Simulation summary

* gaseous GeCpMe3⁻, doublet, in loosely held pieces, anion of: (cyclopentadienyl)trimethylgermane: ωB97X-D3(BJ) (remark: the ion is at best metastable) net atomic charge of germanium in the Hirshfeld scheme 0.27 e, Ge Hirshfeld spin population 0.55
* gaseous Ge(SH)3⁺, singlet, cation of: tris(sulfanyl)germanium: ωB97X-D3(BJ) net atomic charge of germanium in the Hirshfeld scheme 0.48 e, net Hirshfeld charge of each SH group 0.17 e
* gaseous GeCl4⁺, doublet, cation of: germanium tetrachloride: ωB97X-D3(BJ) net atomic charge of germanium in the Hirshfeld scheme 0.52 e, min. signed Hirshfeld charge on one Cl atom 0.05 e, highest q$_{Hirshfeld}$ among the Cl atoms 0.19 e, Ge Hirshfeld spin population 0.01, lowest Hirshfeld spin population on a single Cl atom 0.00, highest chlorine atomic spin population (Hirshfeld) 0.50
* gaseous GeH2(NMe2)2⁺, doublet, cation of: bis(dimethylamino)germane: ωB97X-D3(BJ) net atomic charge of germanium in the Hirshfeld scheme 0.50 e, charge from Hirshfeld population analysis on each terminal H bound to the central Ge -0.01 e, minimum Hirshfeld charge of any NMe2 ligand 0.04 e, highest Hirshfeld charge on an NMe2 ligand 0.49 e, Ge Hirshfeld spin population 0.03, Hirshfeld spin population on each terminal H atom bonded to the central Ge 0.01
* gaseous GeCl(NMe2)2⁻, singlet, anion of: chlorobis(dimethylamido)germanium: ωB97X-D3(BJ) net atomic charge of germanium in the Hirshfeld scheme 0.09 e, net atomic charge of chlorine in the Hirshfeld scheme -0.39 e, minimum Hirshfeld charge of any NMe2 ligand -0.36 e, highest Hirshfeld charge on an NMe2 ligand -0.34 e
* gaseous Ge(OH)(dmamp)⁺, doublet, cation of: (1-dimethylamino-2-methyl-2-propoxo)(hydroxo)germanium: ωB97X-D3(BJ) net atomic charge of germanium in the Hirshfeld scheme 0.58 e, net Hirshfeld charge of the hydroxide ligand -0.07 e, Hirshfeld charge on the 1-dimethylamino-2-methyl-2-propoxo ligand 0.50 e, Ge Hirshfeld spin population 0.59, OH ligand Hirshfeld spin population 0.15, Hirshfeld spin population on the 1-dimethylamino-2-methyl-2-propoxo ligand 0.25
* gaseous GeF3(OH)⁺, doublet, cation of: trifluoro(hydroxy)germane: ωB97X-D3(BJ) net atomic charge of germanium in the Hirshfeld scheme 0.92 e, Hirshfeld charge on each F atom -0.11 e, net Hirshfeld charge of the hydroxide ligand 0.43 e, Ge Hirshfeld spin population 0.02, Hirshfeld spin population per F atom 0.00, OH ligand Hirshfeld spin population 0.96
* gaseous Ge(NMe2)4, name: tetrakis(dimethylamino)germane: ωB97X-D3(BJ) net atomic charge of germanium in the Hirshfeld scheme 0.54 e, net Hirshfeld charge of each dimethylamido group -0.13 e
* gaseous Ge(NHMe)4⁺, doublet, cation of: tetrakis(methylamino)germane: ωB97X-D3(BJ) net atomic charge of germanium in the Hirshfeld scheme 0.60 e, least positive Hirshfeld charge on one methylamido ligand -0.01 e, most positive Hirshfeld charge on one methylamido ligand 0.41 e, Ge Hirshfeld spin population 0.02, lowest Hirshfeld spin population on one methylamido ligand 0.00, highest Hirshfeld spin population on one methylamido ligand 0.90
* gaseous GeMe(OH), name: hydroxo(methyl)germanium: ωB97X-D3(BJ) net atomic charge of germanium in the Hirshfeld scheme 0.30 e, q$_{Hirshfeld}$(CH₃) -0.12 e, net Hirshfeld charge of the hydroxide ligand -0.18 e
* gaseous GeCl2(OtBu)⁺, singlet, cation of: (tert-butoxo)dichlorogermanium: ωB97X-D3(BJ) (remark: the ion is at best metastable) net atomic charge of germanium in the Hirshfeld scheme 0.72 e, Hirshfeld charge on each Cl atom 0.07 e, net Hirshfeld charge on the OtBu ligand 0.14 e
* gaseous GeMe2(tBu)⁻, singlet, anion of: (tert-butyl)dimethylgermanium: ωB97X-D3(BJ) net atomic charge of germanium in the Hirshfeld scheme -0.10 e, Hirshfeld partial charge on each Me ligand -0.27 e, tBu group charge (Hirshfeld) -0.36 e